With DFT-PBEsol, we obtain for tetragonal AlGa2PSb2 (I-4m2) (on the lattice of Ga2AlPAs2) a mean distance to the nearest neighbour of 2.393 Å and a mean distance from the Sb site to its 4 nearest neighbours of 2.490 Å.
Calculations on delafossite silver indium oxide (+4.5% biaxial strain in the (0001) plane, other dimensions held) with DFT-PBEsol yield a mean distance to the nearest neighbour of 2.133 Å, a shortest distance from O to its first shell of neighbours of 2.100 Å and a longest distance from O to its first shell of neighbours of 2.232 Å.
Calculations on defect chalcopyrite cadmium gallium telluride (on the lattice of CdIn2Te4) with DFT-PBEsol yield a mean distance to the nearest neighbour of 2.704 Å and a mean distance from the Ga site to its 4 nearest neighbours of 2.679 Å.
With DFT-PBEsol, we obtain for cubic Laves phase HfW2 (+1% uniaxial strain along [111], other dimensions held) a mean distance to the nearest neighbour of 2.823 Å, a shortest distance from Hf to its first shell of neighbours of 3.128 Å and a longest distance from Hf to its first shell of neighbours of 3.297 Å.
Calculations on PbHg2 (P6/mmm) (on the lattice of NaHg2) with DFT-PBEsol yield a mean distance to the nearest neighbour of 3.006 Å and a mean distance from the Pb site to its 14 nearest neighbours of 3.303 Å.
With DFT-PBEsol, we obtain for tetragonal HfN2Zr (P4/mmm) (on the lattice of HfZrC2) a mean distance to the nearest neighbour of 2.319 Å and a mean distance from the N site to its 6 nearest neighbours of 2.319 Å.
With DFT-PBEsol, we obtain for trigonal BMoW (P3m1) (on the lattice of WMoC) a mean distance to the nearest neighbour of 2.135 Å and a mean distance from the B site to its 6 nearest neighbours of 2.138 Å.
With DFT-PBEsol, we obtain for hexagonal Os2Y (P6_3/mmc) (on the lattice of ZrOs2) a mean distance to the nearest neighbour of 2.703 Å and a mean distance from the Y site to its 16 nearest neighbours of 3.073 Å.
Calculations on KH (Fm-3m) (on the lattice of RbH) with DFT-PBEsol yield a mean distance to the nearest neighbour of 2.963 Å and a mean distance from the K site to its 6 nearest neighbours of 2.963 Å.
With DFT-PBEsol, we obtain for tetragonal HfN3Nb2 (I4/mmm) (on the lattice of HfZr2N3) a mean distance to the nearest neighbour of 2.204 Å and a mean distance from the Nb site to its 6 nearest neighbours of 2.287 Å.
Calculations on fcc aluminum (+1.5% biaxial strain in the (001) plane, other dimensions held) with DFT-PBEsol yield a mean distance to the nearest neighbour of 2.860 Å, a shortest distance from Al to its first shell of neighbours of 2.860 Å and a longest distance from Al to its first shell of neighbours of 2.881 Å.
With DFT-PBEsol, we obtain for cubic CdLi (Fd-3m) (on the lattice of LiAl) a mean distance to the nearest neighbour of 2.736 Å and a mean distance from the Cd site to its 8 nearest neighbours of 2.736 Å.
Calculations on ZnO (F-43m) (-3% biaxial strain in the (111) plane, other dimensions held) with DFT-PBEsol yield a mean distance to the nearest neighbour of 1.927 Å, a shortest distance from O to its first shell of neighbours of 1.927 Å and a longest distance from O to its first shell of neighbours of 1.933 Å.
With DFT-PBEsol, we obtain for tetragonal LiO2Ti (I4_1/amd) (on the lattice of LiInO2) a mean distance to the nearest neighbour of 2.124 Å and a mean distance from the Ti site to its 6 nearest neighbours of 2.155 Å.
Calculations on tetragonal Al2PSb (P-4m2) (+2.4% uniaxial strain along [110], other dimensions held) with DFT-PBEsol yield a mean distance to the nearest neighbour of 2.494 Å, a shortest distance from P to its first shell of neighbours of 2.446 Å and a longest distance from P to its first shell of neighbours of 2.446 Å.
With DFT-PBEsol, we obtain for orthorhombic iron diselenide (FeSe2) (Pnnm) (on the lattice of FeTe2) a mean distance to the nearest neighbour of 2.506 Å and a mean distance from the Se site to its 3 nearest neighbours of 2.539 Å.